First-principles data

Calculations on the (11-20) surface of CsBr3 (R-3m) (6.4 Å film) with r2SCAN+D3(BJ)-ATM+SOC yield a theoretical direct band gap of 2.493 eV.

Calculations on a Va_Pd[0] center (next to 5 Pd, 8 Sc and 1 Zn) in Sc4Pd3Zn (P4/mmm) (32-site supercell, all Δμ = 0 relative to the elemental phases) with PBEsol yield a formation enthalpy of 2.43 eV.

With PBEsol, we obtain for a (11-20)-oriented surface of TiPtGa (P6_3/mmc) (film thickness 4.4 Å) a work function of 4.78 eV.

Calculations on Ag2HgSiS4 (I-42m) with r²SCAN yield a lattice constant a of 5.571 Å, a c-axis length of 11.54 Å, a volumetric mass density of 5.308 g cm⁻³, a mean nearest-neighbour distance of 2.296 Å and a mean Ag–neighbor distance (4 nearest neighbors) of 2.541 Å.

Calculations on Nb2VCN2 (P3m1) with optB88-vdW yield a N(E) within ~0.4 eV of EF of 0.444 states/eV per atom.

Calculations on Rh2Sn (Pnma) with HSE06 yield a N(E) within ~0.4 eV of EF of 0.484 states/eV per atom.

Calculations on the (100) surface of Hf2Se3 (P21/m) (12.7 Å film) with r²SCAN yield a mean nearest-neighbour distance of 2.643 Å, a distance between the top and bottom atomic planes of the slab of 12.53 Å and a shortest interatomic distance d_min of 2.546 Å.

Calculations on MoGe2O6 (C2/c) with LDA (remark: doubtful: the run may have ended in a false, metastable or unconverged electronic or spin state) yield a N(E) within ~0.4 eV of EF of 0.657 states/eV per atom and a maximum spin magnetic moment on a single atom of 0.001 Bohr magnetons.